DFT results

r²SCAN gives Bi_C in 4H-silicon carbide (4H polytype, hexagonal (h) C site, charge +1) a distance from Bi to Si (the 3 nearest Si) of 2.34 Å, a stretching force constant between Bi and Si (the 3 nearest Si) of 18.0 eV/Å², a distance from Bi to Si (the 4th nearest Si) of 2.36 Å and a stretching force constant between Bi and Si (the 4th nearest Si) of 16.8 eV/Å².